compound	symmetry	case	functional	remark	result
Sr2Y3Te6	C2/m	-	r2SCAN+rVV10, from the optical spectrum	-	plasma frequency ωp of the free electrons 2.54 eV
Sn₃SbTe₂	Immm	-	r2SCAN+rVV10	-	E_form -0.17 eV/atom
CaBi2Se4	R-3m	temperature: 300, mass of: Bi, mass: 121.8	Boltzmann equation in r2SCAN+rVV10, with Bi's mass set to 121.8	-	r2SCAN Boltzmann-transport lattice thermal conductivity κ_lat at room temperature, averaged over x, y and z, with the mass of one element artificially changed 2.77 W m⁻¹ K⁻¹; largest eigenvalue of κ_lat (r2SCAN, phonon BTE, T = 300 K, one element's mass altered) 3.66 W m⁻¹ K⁻¹; lowest directional κL at room temperature (r2SCAN, phonon BTE, mass of one element altered) 0.98 W m⁻¹ K⁻¹; lattice thermal conductivity anisotropy κ_max/κ_min at room temperature with one element's mass changed (BTE, r2SCAN) 3.73; κ_lat (avg., isotopically pure, 300 K, r2SCAN-BTE, mass of one element modified) 2.80 W m⁻¹ K⁻¹; mean fractional linewidth ⟨Γ/ω⟩ at room temperature from the phonon BTE (r2SCAN, one element assigned a different mass) 1.85 %
In₄Te₃	Pnnm	-	r2SCAN+rVV10	-	magnetization M 0.00 μ_B/atom
BaCu	P6₃/mmc	-	vdW-DF3-opt2	-	volume 34.3 Å3/atom
Na₃Ca₂Cl₇	Cmc2₁	(010) face	r2SCAN meta-GGA	-	γ_surf 0.31 J m⁻²
Sr₃TaSb₃O	Pnma	-	HSE06 hybrid DFT	-	calculated smallest direct gap 1.44 eV
Y5Ir2O12	C2/m	-	time-dependent r2SCAN	-	main EELS peak energy (TDDFT) 37.0 eV
Sm₃GaO₆	Cmc2₁	-	HSE06 hybrid DFT	4f moments left out	magnetization M 0.00 μ_B/atom
cubic Sc2O3	Ia-3	-	DD-RSH-CAM	-	calculated minimum direct energy gap less the fundamental gap with the dielectric-dependent range-separated hybrid DD-RSH-CAM 0.00 eV
SrSnGeO₅	C2/c	-	r2SCANh	-	volume 13.4 Å3/atom
PbNiF₆	R3̄	(0001) face	r2SCAN meta-GGA	-	γ_surf 0.52 J m⁻²